First-principles data

Task: estimate the r²SCAN result for Zn3BeO4 [Pmn21, no. 31] (remark: signs depend on the cell's orientation).
Answer: piezoelectric stress constant (e15) 0.46 C m⁻², piezoelectric stress constant (e24) 0.48 C m⁻², piezoelectric stress constant (e31) 0.57 C m⁻², piezoelectric stress constant (e32) 0.60 C m⁻² and piezoelectric stress constant (e33) -1.10 C m⁻²

Q: What does r2SCAN+U give for CuFe2(AsO4)2(OH)2 [P-1, no. 2] (T/K = 300)?
A: The phonon frequency below which 50% of the heat is carried is 59 cm^-1 and the phonon frequency below which 90% of the heat is carried is 180 cm^-1.

Q: What does r²SCAN give for Nb4NiP [P4/mcc, no. 124]?
A: The Drude plasma frequency is 3.0 eV, the ⟨v_F²⟩^(1/2) is 0.27 ×10⁶ m/s, the logarithmic average phonon frequency ω_log is 20 meV, the λ-weighted rms phonon frequency √⟨ω²⟩ is 22 meV, the Eliashberg function moment 2∫ω α²F(ω) dω is 270 meV² and the median phonon energy weighted by α²F(ω)/ω is 19 meV.

Task: estimate the r2SCAN+rVV10 result for C2H10As2N2O4 [C2/c, no. 15].
Answer: phonon cut-off frequency ν_max 3126 cm^-1, ω_LO,max at Γ 3126 cm^-1, mean vibrational frequency 1119 cm^-1, Debye temperature from the first moment of the phonon density of states 2146 K, maximum phonon gap 906 cm^-1 and energy of zero-point lattice vibrations 208.0 meV atom⁻¹

Q: What does HSE06 + spin-orbit coupling give for electrons in SrMgZnF6 [P-31c]?
A: The thermoelectric power (TEP) at 600 K with doping of 1e+18 per cubic centimetre is -502 uV/K, the thermoelectric power (TEP) at 600 K with doping of 1e+19 per cubic centimetre is -307 uV/K and the thermoelectric power (TEP) at 600 K with doping of 1e+20 per cubic centimetre is -134 uV/K.

Q: What does r²SCAN give for the Sc 2p level in ScRh3C [Pm-3m, no. 221] (reference: scandium, in space group 194)?
A: The core-electron binding energy (CEBE) measured from the Fermi level is 399.72 eV, the XPS binding energy shift is 1.42 eV, the initial-state contribution to the binding energy shift is 0.67 eV and the screening contribution to ΔE_B is 0.75 eV.

Task: estimate the r2SCAN + spin-orbit coupling result for CaIr2Ge2 [I4/mmm, no. 139] (remark: The undoped crystal's own electrons and holes change the coefficient by 10 μV/K or more up to 10²¹ per cm³ at 300 K, up to 10²¹ at 600 K and up to 10²¹ at 900 K, and the second set's often at heavier doping and lower temperature too. Those values, of which some even have their sign reversed, hang on the overlap, and on giving electrons and holes the same relaxation time).
Answer: intrinsic Seebeck coefficient at 300 K with DOS scattering -1 uV/K, intrinsic Seebeck coefficient at 600 K with DOS scattering -1 uV/K and intrinsic Seebeck coefficient at 900 K with DOS scattering -3 uV/K

Q: What does HSE06 + spin-orbit coupling give for conduction-band electrons in Sr2P4O12·6H2O [P-1, no. 2]?
A: The maximum PF/τ at 300 K is 3.0 ×10¹⁰ W/(m K² s), the maximum PF/τ at 600 K is 8.3 ×10¹⁰ W/(m K² s) and the maximum PF/τ at 900 K is 15 ×10¹⁰ W/(m K² s).

Q: What does HSE06 + spin-orbit coupling give for electrons in Hg2Ge2As3P [C2]?
A: The maximum PF/τ at 300 K is 0.71 ×10¹⁰ W/(m K² s), the maximum PF/τ at 600 K is 1.5 ×10¹⁰ W/(m K² s) and the maximum PF/τ at 900 K is 3.5 ×10¹⁰ W/(m K² s).

Q: What does r²SCAN give for Sr2V2O7 [C2/m, no. 12]?
A: The average phonon frequency of the Sr atoms is 132 cm^-1, the average phonon frequency of the V atoms is 418 cm^-1 and the average phonon frequency of the O atoms is 415 cm^-1.

Task: estimate the r²SCAN result for Ba3Fe2O5Te [P4/mmm, no. 123] (T/K = 300).
Answer: frequency at 50% cumulative lattice thermal conductivity for 100 nm grains 73 cm^-1 and frequency at 90% cumulative lattice thermal conductivity for 100 nm grains 297 cm^-1

Task: estimate the r2SCAN + spin-orbit coupling result for ordered AgIn0.5Ga0.5Te2 [I-42m, no. 121] (remark: The undoped crystal's own electrons and holes change the coefficient by 10 μV/K or more up to 10¹⁸ per cm³ at 300 K, up to 10¹⁹ at 600 K and up to 10²⁰ at 900 K, and the second set's often at heavier doping and lower temperature too. Those values, of which some even have their sign reversed, hang on the gap, and on giving electrons and holes the same relaxation time. r2SCAN usually makes a gap too narrow. HSE06 gives these bands a gap of 0.43 eV).
Answer: ratio of a-axis electrical conductivity to relaxation time at 300 K without doping 0.19 ×10¹⁸ per Ω m s, ratio of a-axis electrical conductivity to relaxation time at 600 K without doping 0.83 ×10¹⁸ per Ω m s, ratio of a-axis electrical conductivity to relaxation time at 900 K without doping 2.2 ×10¹⁸ per Ω m s, σ_cc/τ at zero doping and T = 300 K 0.11 ×10¹⁸ per Ω m s, σ_cc/τ at zero doping and T = 600 K 0.60 ×10¹⁸ per Ω m s and σ_cc/τ at zero doping and T = 900 K 1.7 ×10¹⁸ per Ω m s